[LAK on r²SCAN geometries] indium zinc oxide (amorphous, 1 In per 1 Zn), O atom (neighbours Zn at 1.90 Å (which has 4 O), Zn at 1.99 Å (5 O), In at 2.03 Å (4 O); 3.15 Å from the defect) at an O vacancy holding one H (charge +1; as H on metal; the missing O was bonded to 1 In and 2 Zn; nearest metals Zn at 1.8 Å, Zn at 1.9 Å, In at 2.4 Å, In at 3.4 Å and Zn at 3.5 Å) (remark: such values missed their lab check; a learned potential made the glass): ¹⁷O quadrupolar coupling constant C_Q = -3.17 MHz, electric-field-gradient (EFG) asymmetry η = 0.75